With LDA, we obtain for the (0001) surface of Ni3Sn-type UPt₃ (9.9 Å film) a density of states within about 0.2 eV of the Fermi level of 1.957 states/eV per atom, a spin polarisation near the Fermi level of 76.73 % and a largest spin moment on one atom of 1.563 μB.
Calculations on the (110) surface of Ag4 Hf1 Mg5 [P4/mmm] (6.7 Å film) with HSE06 yield a density of states within about 0.2 eV of the Fermi level of 0.430 states/eV per atom.
With HSE06, we obtain for the (112̄0) surface of Mg3 Pd1 [P6₃/mmc] (6.9 Å film) a density of states within about 0.2 eV of the Fermi level of 0.393 states/eV per atom.
Calculations on a (001) thin film of Lu1 Sn2 (about 8 Å thick, with Sc for the outermost Lu) with r²SCAN yield a density of states within about 0.2 eV of the Fermi level of 0.479 states/eV per atom.